With r²SCAN, we obtain for Mg2AlTaN4 (Pmn21) (at 600 K) an a-axis lattice thermal conductivity of 22 W/m-K, a κL,b of 18 W/m-K and a lattice part of the thermal conductivity along c of 21 W/m-K.
With r²SCAN+rVV10, we obtain for Al2BiSb (I-42d) (at T = 600 K) a κL of 7.7 W/m-K, a κL (isotopically pure) of 7.8 W/m-K, a polycrystalline lattice thermal conductivity (100 nm grain size) of 3.6 W/m-K, a lattice component of thermal diffusivity of 5.8 mm²/s, a CV of 1.33 MJ/(m³ K) and an anharmonic phonon linewidth as a percentage of phonon frequency (weighted by heat capacity) of 0.81.
With r²SCAN, we obtain for perovskite NaSbO3 (Pnma) (at 600 K) a κL of 4.2 W/m-K, a κL (isotopically pure) of 4.2 W/m-K, a polycrystalline lattice thermal conductivity (100 nm grain size) of 3.6 W/m-K, a lattice component of thermal diffusivity of 1.2 mm²/s, a CV of 3.40 MJ/(m³ K) and an anharmonic phonon linewidth as a percentage of phonon frequency (weighted by heat capacity) of 4.0.
Calculations on FO3TiY (C2/m) (at T = 300 K) with r²SCAN yield a κL of 4.2 W/m-K, a κL (isotopically pure) of 4.2 W/m-K, a polycrystalline lattice thermal conductivity (100 nm grain size) of 3.1 W/m-K, a lattice component of thermal diffusivity of 1.8 mm²/s, a CV of 2.37 MJ/(m³ K) and an anharmonic phonon linewidth as a percentage of phonon frequency (weighted by heat capacity) of 3.2.
Calculations on AlO6ScZn3 (R3m) (at T = 300 K) with r²SCAN yield a κL of 22 W/m-K, a κL (isotopically pure) of 23 W/m-K, a polycrystalline lattice thermal conductivity (100 nm grain size) of 12 W/m-K, a lattice component of thermal diffusivity of 7.8 mm²/s, a CV of 2.80 MJ/(m³ K) and an anharmonic phonon linewidth as a percentage of phonon frequency (weighted by heat capacity) of 1.1.
Calculations on Na2SiO3 (Cmc21) (at 300 K) with r²SCAN yield a κL of 5.7 W/m-K, a κL (isotopically pure) of 5.7 W/m-K, a polycrystalline lattice thermal conductivity (100 nm grain size) of 4.2 W/m-K, a lattice component of thermal diffusivity of 2.4 mm²/s, a CV of 2.37 MJ/(m³ K) and an anharmonic phonon linewidth as a percentage of phonon frequency (weighted by heat capacity) of 2.6.
With r²SCAN, we obtain for CaN2Zn2 (P-3m1) (at T = 600 K) an a-axis lattice thermal conductivity of 4.9 W/m-K, a κL,b of 4.9 W/m-K and a lattice part of the thermal conductivity along c of 3.9 W/m-K.
Calculations on PdSnS (P213) (at 300 K) with r²SCAN yield a κL of 12 W/m-K, a κL (isotopically pure) of 12 W/m-K, a polycrystalline lattice thermal conductivity (100 nm grain size) of 5.2 W/m-K, a lattice component of thermal diffusivity of 6.1 mm²/s, a CV of 1.97 MJ/(m³ K) and an anharmonic phonon linewidth as a percentage of phonon frequency (weighted by heat capacity) of 0.61.